With HSE06, we obtain for Ti6N (P-31m) a calculated energy gap of 0.0 eV. Calculations on triclinic GaNaP2S3Se3 (P1) with M08-SO yield a calculated energy gap of 4.5 eV.